GeIrS (P21/c) / r2SCAN meta-GGA / field gradient Vzz (Ge): -20.0 ×10²¹ V/m² / field gradient's asymmetry (Ge): 0.29 / quadrupole coupling size (Ge): 95.0 MHz / highest NQR line (Ge): 15.7 MHz / field gradient Vzz (S): 1.64 ×10²¹ V/m² / field gradient's asymmetry (S): 0.77
FeRhAl2 (P4/mmm) / r2SCAN meta-GGA / electrons per atom (filled shells, Fe 3d): 6.9 / band centre from the Fermi level (filled shells, Fe 3d): -2.21 eV / electrons per atom (filled shells, Rh 4d): 8.5 / band centre from the Fermi level (filled shells, Rh 4d): -3.21 eV / electrons per atom (filled shells, Al 3p): 2.2 / band centre from the Fermi level (filled shells, Al 3p): -4.21 eV